Calculated properties

Al8SbAs7 [F-43m, No. 216], Ta_i, an ordered alloy by r2SCAN with HSE06 band edges (remark: a lower state may be missing) => highest stable charge 2 e, lowest stable charge 0.00 e
romarchite (SnO), Mn_i by HSE06 hybrid DFT (remark: a lower state may be missing; a charge may not be stable; this method missed its lab check) => highest stable charge 2 e
ZnTe, Pt_i by DD-RSH-CAM (remark: a lower state may be missing; a charge may not be stable; a further charge may be stable; this method missed its lab check) => highest stable charge 2 e, lowest stable charge -2 e
luzonite Ga3AlAs4, B_As, an ordered alloy by DD-RSH-CAM (remark: a further charge may be stable) => highest stable charge 0.00 e, lowest stable charge -2 e
InAl7N8 [Cm, No. 8], K_Al, an ordered alloy, on the 2a site with 4 N neighbours at a mean 1.91 Å by HSE06 hybrid DFT (remark: a lower state may be missing; a further charge may be stable) => highest stable charge 1 e, lowest stable charge -2 e
MgZnSe2 [P-4m2, No. 115], vanadium at the zinc position, an ordered alloy by r2SCAN+rVV10 with HSE06 band edges (remark: this method missed its lab check) => highest stable charge 1 e, lowest stable charge 0.00 e
rhombohedral Bi2Se3 [R-3m], N on Se's site, on the 6c site with 3 Bi neighbours at a mean 2.85 Å by HSE06 hybrid DFT (remark: a charge may not be stable; a further charge may be stable; this method missed its lab check) => highest stable charge 5 e, lowest stable charge -1 e
Ga7AlAs8 [F-43m, No. 216], Fe_i, an ordered alloy by HSE06 hybrid DFT (remark: a lower state may be missing; a charge may not be stable; a further charge may be stable; this method missed its lab check) => highest stable charge 2 e
zinc-blende BP [F-43m], F on P's site by HSE06 hybrid DFT (remark: a charge may not be stable) => highest stable charge 2 e
orthorhombic Sb2Se3 [Pnma], interstitial Zn by DD-RSH-CAM (remark: a further charge may be stable; a lower state may be missing; this method missed its lab check) => highest stable charge 2 e, lowest stable charge 0.00 e
2H-MoSe2, Ag_Mo by r2SCAN+rVV10 with HSE06 band edges (remark: a further charge may be stable) => highest stable charge 1 e
monoclinic As2Se3 [P2_1/c, No. 14], vanadium at the arsenic position, on the 4e site with 3 Se neighbours at a mean 2.42 Å by HSE06 hybrid DFT (remark: a further charge may be stable; this method missed its lab check) => highest stable charge 1 e, lowest stable charge -1 e
an adatom of Sb on free-standing monolayer 1T-ZrS2 by HSE06 hybrid DFT (remark: a further charge may be stable) => highest stable charge 2 e, lowest stable charge -1 e
YAl3N4 [Cm], Pd on Al's site, an ordered alloy, on the 2a site with 4 N neighbours at a mean 1.95 Å by HSE06 hybrid DFT (remark: a further charge may be stable) => highest stable charge 3 e, lowest stable charge -3 e
MgAl2O4 spinel, Li_i by DD-RSH-CAM (remark: a lower state may be missing; this method missed its lab check) => highest stable charge 1 e, lowest stable charge 0.00 e
PbZrO3 [Pbam], Mn on Zr's site by HSE06 hybrid DFT (remark: the carriers may be the host's own; a charge may not be stable; a further charge may be stable; this method missed its lab check) => highest stable charge 3 e
rhombohedral BaTiO3, In_Ti by r2SCAN with HSE06 band edges (remark: a further charge may be stable; this method missed its lab check) => highest stable charge 1 e, lowest stable charge -1 e
Al2SbAs [P-4m2, No. 115], Li_i, an ordered alloy by r2SCAN+rVV10 with HSE06 band edges (remark: a lower state may be missing) => highest stable charge 1 e, lowest stable charge 0.00 e
cristobalite-like GeSe2 [I-42d], Bi on Se's site by HSE06 hybrid DFT (remark: a charge may not be stable; not checked against measurements) => highest stable charge 3 e
cubic SrTiO3 [Pm-3m], Mo on Sr's site by HSE06 hybrid DFT (remark: a further charge may be stable) => highest stable charge 4 e, lowest stable charge 0.00 e
MgZn7Se8 [F-43m, No. 216], H_i, an ordered alloy by HSE06 hybrid DFT (remark: a lower state may be missing) => highest stable charge 1 e, lowest stable charge -1 e
BiSbTe3 [P2/m], Ga on Sb's site, an ordered alloy by HSE06 hybrid DFT (remark: a further charge may be stable; a charge may not be stable; this method missed its lab check) => highest stable charge 0.00 e
substitutional Al on the W site next to Se vacancy in freestanding 2H-WSe2 monolayer by dielectric-dependent range-separated hybrid r2SCAN => highest stable charge 1 e, lowest stable charge -2 e
InAl3P4 [P-43m, No. 215], O_i, an ordered alloy by r2SCAN with HSE06 band edges (remark: a lower state may be missing; a further charge may be stable) => highest stable charge 0.00 e, lowest stable charge -2 e
Al4Sb3As [P-43m, No. 215], Ni_Al, an ordered alloy by HSE06 hybrid DFT (remark: this method missed its lab check) => highest stable charge 0.00 e
rutile GeO2 [P4_2/mnm, No. 136], Mn_i by HSE06 hybrid DFT (remark: a lower state may be missing; a further charge may be stable; this method missed its lab check) => highest stable charge 4 e, lowest stable charge 0.00 e
rhombohedral perovskite LaAlO3, Cu_i by HSE06 hybrid DFT (remark: a further charge may be stable; a lower state may be missing; this method missed its lab check) => highest stable charge 3 e, lowest stable charge 0.00 e
Ge4Se3S [P-1, No. 2], H_Se, an ordered alloy, on the 2i site with 3 Ge neighbours at a mean 2.57 Å by r2SCAN+rVV10 with HSE06 band edges (remark: this method missed its lab check) => highest stable charge 1 e, lowest stable charge -1 e
ferroelectric LiTaO3 [R3c, No. 161], Be_Li by r2SCAN with HSE06 band edges (remark: a further charge may be stable; this method missed its lab check) => highest stable charge 1 e, lowest stable charge 0.00 e
MgZn3Se4 [P-43m], Ti on Zn's site, an ordered alloy by r2SCAN with HSE06 band edges (remark: this method missed its lab check) => highest stable charge 2 e, lowest stable charge 0.00 e
ZnSe, I_Se by DD-RSH-CAM (remark: a further charge may be stable; this method missed its lab check) => highest stable charge 1 e, lowest stable charge 0.00 e
HfZrO4 [P2_1, No. 4], Sr_Hf, an ordered alloy by HSE06 hybrid DFT (remark: a further charge may be stable) => highest stable charge 0.00 e, lowest stable charge -2 e